First-principles data

With hybrid DFT (HSE06), we obtain for GaAl₃As₄ in Pm (remark: doubtful: it includes the strain energy of another functional's geometry) an energy relative to the Cm ordering with 42% unlike pairs of 0.060 meV atom⁻¹.